{"formula": "P63/mmc Ti2GaC(0001) on Im-3m Cr(111)", "xc": "r²SCAN+rVV10", "work per unit area to separate the interface into two free surfaces [J m⁻²]": 4.30, "d_min (film–substrate) [Å]": 2.49, "contact potential difference Φ(Ti2GaC) − Φ(Cr) [eV]": 0.852}
{"formula": "tetragonal TaMoN (001) on top of tetragonal Mg2NF (001)", "xc": "r²SCAN+rVV10", "remark": "this method failed a lab check: work of separation", "work per unit area to separate the interface into two free surfaces [J m⁻²]": 2.18}